Compound, Space group, Case, Method, Specific surface energy [J m⁻²]
CuHgTe2, I-42d, (101) surface, r²SCAN+rVV10, 0.45